MS-PBEl gives Re replacing Mo (Re_Mo) in PdMoTi2 in No. 123 (1 out of 8) a ΔE_sub of -0.67 eV.
WC predicts that Sb substituting for Se (next to 6 Ge) in Sn2Ge5Se2Te5 in Cm (1 in 6) (remark: doubtful: it includes the strain energy of another functional's geometry) has a ΔE_sub of 0.98 eV.
r2SCAN predicts that O replacing Cl (O_Cl) (next to 1 Mg and 2 Mn) in a sheet of MnMg2Cl6 (1 out of 18) has a ΔE_sub of 0.46 eV.
HSE06 predicts that Sb replacing Te (Sb_Te) (site 3 of 4) in Cd5MgS2Te4 in No. 156 (1 out of 12) (remark: doubtful: it includes the strain energy of another functional's geometry) has a ΔE_sub of 1.88 eV.
vdW-DF-C09 gives Pt substituting for Co in Ti4CoAl3 in Cm (1 in 5) (remark: doubtful: it includes the strain energy of another functional's geometry) a ΔE_sub of -1.28 eV.
PET-OMat-S (machine-learned potential) gives Fe substituting for Ru in Ru2CoNi2Al5 in P4/mmm (1 in 8) a ΔE_sub of 0.69 eV.
HSE06 predicts that In replacing Au (In_Au) in Cu3Au2Pt2 in No. 2 (1 out of 8) has a ΔE_sub of -0.80 eV.
r²SCAN+D3(BJ)+SOC predicts that Mg substituting for Nb in CrB-type NbB in Cmcm (1 in 14) has a ΔE_sub of 2.54 eV.
PBEsol predicts that Ge replacing In (Ge_In) in InLa3O in No. 166 (1 out of 7) has a ΔE_sub of -0.10 eV.
HSE06 gives Ti substituting for Sb in Na2ScSbTe4 in P2/m (1 in 4) a ΔE_sub of -2.06 eV.
LDA gives Pb replacing In (Pb_In) (next to 2 As and 2 Sb) in Al3In3As4Sb2 in No. 8 (1 out of 9) (remark: doubtful: it includes the strain energy of another functional's geometry) a ΔE_sub of 1.09 eV.
HSE06 predicts that Zr replacing Ti (Zr_Ti) in TiMnAgS4 in No. 74 (1 out of 4) (remark: doubtful: it relaxed to a cell whose proportions differ from the given one's by over 8%) has a ΔE_sub of -0.83 eV.
LDA gives Pb replacing Ge (Pb_Ge) in stannite ZnCu2GeTe4 (1 out of 4) a ΔE_sub of 0.04 eV.
mBEEF predicts that N replacing O (N_O) (5-fold site) in FeRb3O3 in No. 12 (1 out of 12) (remark: doubtful: it includes the strain energy of another functional's geometry) has a ΔE_sub of 4.06 eV.
r²SCAN+D3(BJ)-ATM+SOC gives As substituting for P in KNa2Au3P2 in R-3m (1 in 16) a ΔE_sub of 0.01 eV.
BEEF-vdW gives Cd replacing Cu (Cd_Cu) in CuF3 in No. 204 (1 out of 8) a ΔE_sub of -1.20 eV.
HSE06 gives Cd replacing In (Cd_In) in InPdTiMg in No. 99 (1 out of 8) a ΔE_sub of 0.16 eV.
PBEsol gives Cd replacing Ag (Cd_Ag) in AgCl in No. 136 (1 out of 16) a ΔE_sub of 0.02 eV.
PBEsol gives Si replacing N (Si_N) in Ga4NP2As in No. 8 (1 out of 4) a ΔE_sub of 0.98 eV.
HSE06 predicts that Zn replacing Tl (Zn_Tl) in TlKSe3 in No. 36 (1 out of 8) (remark: doubtful: it includes the strain energy of another functional's geometry) has a ΔE_sub of 1.23 eV.
r2SCAN gives Fe replacing Si (Fe_Si) in CsCl-type RuSi in No. 221 (1 out of 16) (remark: doubtful) a ΔE_sub of 0.69 eV.
TM predicts that Pt substituting for Ir (site 2 of 2) in RuIr3 in I4/mmm (1 in 24) (remark: doubtful: it includes the strain energy of another functional's geometry) has a ΔE_sub of 0.28 eV.
MACE-MPA-0+D3(BJ) (machine-learned potential) gives Au substituting for Ag in Ag2HgSnS2Te2 in Fmm2 (1 in 8) (remark: doubtful: it relaxed to a cell whose proportions differ from the given one's by over 8%) a ΔE_sub of 0.27 eV.
r2SCAN predicts that S replacing O (S_O) (6-fold site) in Ga2Ca2O5 in No. 46 (1 out of 20) has a ΔE_sub of 4.11 eV.